Sc-Ir-Au compound Sc5IrAu4 in P4/mmm / DFT-r2SCAN / nearest-neighbour bond length d(Sc–Ir) 2.82 Å / nearest-neighbour bond length d(Sc–Au) 2.91 Å